Si(111), with one H on each top Si atom, etch step (*Si)GeH2F → *SiF + GeH2(g) (GeH2 leaving), 1.15 nm² cell | HSE06-D3(BJ)//r²SCAN+rVV10 with a ωB97M-V cluster correction (remark: r2SCAN+rVV10 missed its lab check on barriers; the products lie above the transition state; the saddle covers only part of the step) | activation barrier 1.45 eV | overall barrier (largest rise from any state to a later one, desorption included) 1.46 eV
α-cristobalite SiO2(101) with single silanols (one OH per surface Si) at 4.9 per nm², reaction O-WF5* + AlHMe2 → O-WHF4* + AlMe2F (ligand swap with a co-reactant; following O-H* + WF6 → O-WF5* + HF; the grafted W is bonded to one O of the surface), periodic surface cell, 1.63 nm² | r²SCAN+rVV10 (remark: not checked against measurements) | activation barrier (from the adsorbed state) 0.60 eV | transition-state energy (relative to the separated reactants) -0.79 eV | reverse barrier (from the adsorbed products) 1.14 eV | overall barrier (largest rise from any state to a later one, desorption included) 1.65 eV
amorphous Si3N4 surface with 4.3 NH2 nm⁻² and 4.3 NH nm⁻², reaction NH2* + BuSH → SBu* + NH3 (BuSH = butanethiol), simulation cell cross-section 1.16 nm² | HSE06-D3(BJ)//r²SCAN+rVV10 (remark: r2SCAN+rVV10 missed its lab check on barriers; its edge-sharing tetrahedra may be unusually reactive; one patch of a glass that a learned potential made; the slab has a lower form) | activation barrier (from the adsorbed state) 1.03 eV | transition-state energy (relative to the separated reactants) 0.14 eV
F-terminated Si0.5Ge0.5(100)-(2×1) surface with one F per dimer atom, etch step (*Ge)SiF3 + *Ge-F → *Ge + *Ge + SiF4(g) (SiF4 leaving, with a neighbour's F; once the site has reacted with 2 F2), reactant-state bonds at one Si centre: r(Si–F) = 1.56/1.59/1.59 Å, r(Si–Ge) = 2.36 Å, cell area = 1.22 nm² | rev-vdW-DF2//r²SCAN+rVV10 (remark: r2SCAN+rVV10 missed its lab check on barriers; one random arrangement of the alloy) | activation barrier 0.51 eV | reverse barrier (from the adsorbed products) 1.51 eV
a-HfO2 with a surface OH coverage of 6.7 per nm², reaction C2H5* → C2H4 + H* at a full inhibitor layer of iodoethane (bound by EtI → C2H5* + I*; 1.7 per nm²), simulation cell cross-section 1.19 nm² | optB88-vdW//r²SCAN+rVV10 (remark: r2SCAN+rVV10 missed its lab check on layers' densities and losses; one patch of a glass that a learned potential made) | activation barrier 1.90 eV | reaction energy (to the adsorbed products) 0.97 eV | reaction energy (to the separated products) 1.50 eV | desorption energy of the gaseous product 0.53 eV